Simulation summary

Q: What does PBEsol give for Be2Zn4Se4STe (P1)?
A: The E_form is -0.64 eV per atom.

Q: What does r2SCAN give for rhombohedral Ca2Pd3Au (R-3m)?
A: The room-temperature resistivity is 12.3 μΩ-cm.

Task: estimate the PBEsol result for tetragonal CuNiP (P4/nmm).
Answer: atomic volume 11.8 Å³/atom

Q: What does r2SCAN give for MnPtCl6 (R-3)?
A: The net magnetization is 0.00 Bohr magnetons per atom.

Q: What does HSE06 give for rhombohedral Pb3Mg2S5 (R-3m) (in the Pb3Cd2S5 lattice)?
A: The calculated lowest direct band-gap energy E_dir is 1.547 eV.

Task: estimate the PBEsol result for MgSc2GeO6 (R-3).
Answer: E_form -2.84 eV per atom

Task: estimate the r2SCAN result for tetragonal Zn5Se2Te3 (I-4m2).
Answer: wavenumber of the lowest-lying optical phonon at the Brillouin zone centre (negative if imaginary) 45.39 cm^-1, average ε∞ 7.362 and directionally averaged long-wavelength refractive index 2.713

Task: estimate the r²SCAN+rVV10 result for monoclinic La2AlNiO6 (C2/m).
Answer: E_form -3.09 eV per atom

Q: What does HSE06 give for orthorhombic Mg2NiGa3 (Pmm2) (remark: doubtful: the k-mesh, or the interpolation on it, may be too coarse)?
A: The mean density of states in a window of roughly ±0.2 eV centred on EF is 0.304 states/eV per atom.

Task: estimate the r2SCAN result for Zn2GaPN4 (I-4) (+3% biaxial strain in the (001) plane).
Answer: atomic volume 10.9 Å³/atom

Task: estimate the PBEsol result for Mg3CdO4 (P-6m2).
Answer: E_form -2.25 eV per atom

Task: estimate the HSE06+D3(BJ) result for monoclinic CdSbCl (P2_1/m) (remark: doubtful: it relaxed to a cell whose proportions differ from the given one's by over 8%).
Answer: calculated lowest direct band-gap energy E_dir 1.227 eV and orientationally averaged effective hole mass (harmonic average) 0.365 m_0